Computed values

crystal	symmetry	case	theory	remark	result
beta-NaS	-	under biaxial strain of +1.5% in the (11-20) plane	PBE	doubtful	hole mass (harmonic mean over directions) 0.950 m_e
CoRhAsBi	P3m1	-	LDA	-	density of states within about 0.2 eV of the Fermi level 0.721 states/eV per atom; mean Fermi velocity 4.367 10⁵ m/s
cubic NbZrSrLiO6	F-43m, No. 216	-	r2SCAN	doubtful	hole mass (harmonic mean over directions) 1.485 m_e
rhombohedral MoSTe	R3m, No. 160	-2.4% (0001) biaxial strain, out-of-plane dimension fixed	r2SCAN+D3(BJ)	-	mean distance to the nearest neighbour 2.501 Å; shortest distance from Mo to its first shell of neighbours 2.403 Å; longest distance from Mo to its first shell of neighbours 2.696 Å